When the lithium iron oxide Li<sub>3</sub>Fe<sub>2</sub>O<sub>5</sub> (space group #12) is calculated with r²SCAN+U, the calculated energy band gap is 0.29 eV.

When CuAlGeSe4 (tetragonal) is measured, the band gap is 2.25 eV. We ran HSE06 hybrid DFT on CuAlGeSe<sub>4</sub> (space group #82) and found that its calculated energy band gap is 2.25 eV.

When BaAlBO<sub>4</sub> (space group #82) is calculated with HSE06 hybrid DFT, the calculated energy band gap is 6.38 eV.

When the vanadium molybdenum bromide VMoBr<sub>6</sub> (space group #84) is calculated with r²SCAN+U+rVV10, the calculated energy band gap is 1.38 eV.